Calculated properties

## Ga6AlSb3As4 (Imm2)
PET-MAD-S 1.6 (machine-learned potential) results
lowest optical phonon at the zone centre (negative if imaginary): 42.56 cm⁻¹